Calculated properties

HSE06//r2SCAN+rVV10 gives tetragonal SrTiO₃(001), SrO-ended, hydroxylated and restructured, bearing OH bridged between two Sr as well as lattice OH, with 5.0 OH nm⁻² replaced by F (in-plane supercell area: 1.21 nm2) a valence band maximum of the slab's upper half relative to vacuum of -6.97 eV and an E_LUMO − E_vac for the upper half of the slab of -3.22 eV.

r2SCAN+rVV10 gives initially bare 4H-SiC(11-20), after adsorbing 14.9 H per nm² (1.07 nm² cell) (remark: this method missed its lab check on level shifts) a valence band maximum of the slab's upper half relative to vacuum of -5.48 eV and an E_LUMO − E_vac for the upper half of the slab of -2.12 eV.

r2SCAN+rVV10 predicts that 0.8 nm⁻² HF adsorbed on β-Si₃N₄(101̄0) with 4.5 nm⁻² NH₂ and 4.5 nm⁻² NH (in-plane supercell area: 1.32 nm2) has a valence band maximum of the slab's upper half relative to vacuum of -4.56 eV and an E_LUMO − E_vac for the upper half of the slab of -0.69 eV.

HSE06//r2SCAN+rVV10 gives diamond(111), with one H on each top C atom, after adsorbing 9.1 O per nm² (in-plane supercell area: 0.88 nm2) (remark: r2SCAN+rVV10 missed its lab check on level shifts) a valence band maximum of the slab's upper half relative to vacuum of -5.50 eV and an E_LUMO − E_vac for the upper half of the slab of -0.55 eV.

r2SCAN+rVV10 predicts that initially bare α-Al2O3(0001), after replacing 10.2 O per nm² by S (in-plane supercell area: 1.37 nm2) (remark: a rebuilt layer, which a real surface needn't reach) has a valence band maximum of the slab's upper half relative to vacuum of -6.92 eV and an E_LUMO − E_vac for the upper half of the slab of -3.22 eV.

HSE06//r2SCAN+rVV10 gives GaAs (110) surface, bare before adsorption, with 17.7 × 10¹⁴ Br atoms/cm² adsorbed (in-plane supercell area: 1.35 nm2) (remark: a lower structure may exist; a rebuilt layer, which a real surface needn't reach; r2SCAN+rVV10 missed its lab check on level shifts) a valence band maximum of the slab's upper half relative to vacuum of -6.40 eV and an E_LUMO − E_vac for the upper half of the slab of -4.72 eV.